First-principles data

amorphous InGaZnO4 of low density (4.75 g/cm³), O atom (bonded to 3 In; 2.98 Å from the defect) at an O vacancy holding one H (charge -1; as H on metal; the missing O was bonded to 3 In; nearest metals In at 2.0 Å, In at 2.6 Å, In at 2.9 Å, Zn at 3.1 Å and In at 3.6 Å) | HSE06 on r²SCAN geometries (remark: such values missed their lab check; a learned potential made the glass; metals trap two of the electrons, and in HSE06 such forms are almost never as stable as charge +1) | ¹⁷O QCC (C_Q): 4.54 MHz